{"formula": "GaN", "sg": "P63mc, No. 186", "case": "B on Ga's site at the inversion domain boundary of the type IDB* on (10-10), charge state 0", "xc": "r²SCAN", "Bader charge of B at the site nearest the fault plane [e]": 2.20, "nearest-neighbor distance of B on the site nearest the fault plane [Å]": 1.647, "Q_Bader(B), far from the fault [e]": 2.19, "nearest-neighbor distance of B far from the fault [Å]": 1.654, "ΔV_rel at a site remote from the fault plane [Å^3]": -13.2}
{"formula": "BN", "sg": "F-43m", "case": "N on B's site, charge 0, atom: B with 4 N at 1.46 to 1.59 Å, 2.9 Å from the defect", "xc": "r²SCAN", "ground-state partial charge on boron from Bader analysis [e]": 2.21, "defect-induced change in the Bader charge on boron [e]": 0.02}